DFT results

Co3Pd (Imm2) (spins alternating (100) planes) was studied in PBEsol, where its volume equals 11.7 Å³/atom. DyNi4Sn (P6/mmm) was studied in PBE, where its volume equals 15.4 Å³/atom.